Simulation summary

* trigonal GdYO2Se (P3m1, No. 156): HSE06 calculated smallest direct band-gap energy E_g,dir 3.38 eV
* triclinic (H3O)PF6 (P-1, No. 2): HSE06 calculated smallest direct band-gap energy E_g,dir 9.83 eV, calculated band gap in the presence of spin-orbit coupling 9.80 eV